Task: estimate the HSE06 result for KAlMo2O8 (space group P-3m1).
Answer: magnetic moment per atom 0.00 μB/atom

Task: estimate the r2SCAN result for La6Mn4P4O7 (space group Pccm, no. 49).
Answer: magnetic moment per atom 0.00 μB/atom

Task: estimate the r2SCAN result for ThGaAl (space group P63/mmc).
Answer: magnetic moment per atom 0.00 μB/atom

Q: What does r2SCAN give for CaSbF7 (space group Imma)?
A: The magnetic moment per atom is 0.00 μB/atom.

Task: estimate the r2SCAN+rVV10 result for NaAg2TaTe4 (space group I-42m, no. 121).
Answer: magnetic moment per atom 0.00 μB/atom

Task: estimate the r2SCAN+rVV10 result for Be2P3O6F7 (space group I2_12_12_1, no. 24).
Answer: magnetic moment per atom 0.00 μB/atom

Task: estimate the r2SCAN result for ClO2F (space group Cc).
Answer: magnetic moment per atom 0.00 μB/atom

Q: What does r2SCAN give for LaZr4Zn8 (space group P6/mmm, no. 191)?
A: The magnetic moment per atom is 0.00 μB/atom.

Task: estimate the r2SCAN result for RbSiF5 (space group R32, no. 155).
Answer: magnetic moment per atom 0.00 μB/atom

Q: What does HSE06 give for LiAlO2 (space group I41/amd)?
A: The magnetic moment per atom is 0.00 μB/atom.

Q: What does r2SCAN give for Zn2MnS3 (space group I-4m2, no. 119)?
A: The magnetic moment per atom is 0.00 μB/atom.

Task: estimate the r2SCAN result for Nb5Si4 (space group Cmce).
Answer: magnetic moment per atom 0.00 μB/atom

Task: estimate the r2SCAN+rVV10 result for K2Au2P2Se6 (space group C2/m, no. 12).
Answer: magnetic moment per atom 0.00 μB/atom

Task: estimate the r2SCAN result for CaGeSiO5 (space group C2/c).
Answer: magnetic moment per atom 0.00 μB/atom

Q: What does vdW-DF3-opt2 give for Sr4ScSbS4 (space group I4/m)?
A: The magnetic moment per atom is 0.00 μB/atom.

Q: What does PBE give for HgSi2S5 (space group I-4, no. 82)?
A: The magnetic moment per atom is 0.00 μB/atom.

Q: What does r2SCAN+U give for Cd3Co3Fe2O12 (space group Ia-3d)?
A: The magnetic moment per atom is 0.25 μB/atom.

Q: What does r2SCAN give for Li3FeN2 (lithium nitridoferrate(III)) (space group Cm, no. 8)?
A: The magnetic moment per atom is 0.00 μB/atom.

Task: estimate the PBE result for La2PtAuZn2 (space group Pmc2_1, no. 26).
Answer: magnetic moment per atom 0.00 μB/atom

Q: What does r2SCAN give for Na2Mg(N3)4 (space group P2/m, no. 10)?
A: The magnetic moment per atom is 0.00 μB/atom.

Q: What does PBE give for NaNO3 (nitrate of soda) (space group R3m, no. 160)?
A: The magnetic moment per atom is 0.00 μB/atom.

Task: estimate the r2SCANh result for Cu4B12S7 (space group F4_132, no. 210).
Answer: magnetic moment per atom 0.00 μB/atom

Task: estimate the r2SCAN+U result for NiTiCl6 (space group R-3, no. 148).
Answer: magnetic moment per atom 0.00 μB/atom

Task: estimate the r2SCAN result for Ni4PdPt (space group P4/mmm).
Answer: magnetic moment per atom 0.67 μB/atom